Computed values

Ta3Nb2Si4C [Imm2] / DFT-PBEsol (remark: doubtful: the cell and its end members may not have kept one structure) / mixing enthalpy with respect to Immm Ta3Nb2C5 and Immm Ta3Nb2Si5: 63.45 meV/atom